Ag7Cu2 in C2/m, neutral Cu-on-Ag antisite (site 2 of 4), 27-atom cell / PBEsol (remark: doubtful) / density of states N(E) averaged over approximately E_F ± 0.4 eV: 0.259 states/eV per atom
Ti₂CrRh₂CoAl₂ in P4̄m2, point defect Ru_Rh (site 1 of 2), site fraction 1/8 / HSE06 / density of states N(E) averaged over approximately E_F ± 0.4 eV: 0.206 states/eV per atom / total spin moment m_s of the cell: 19 Bohr magnetons / largest on-site spin moment: 3.455 Bohr magnetons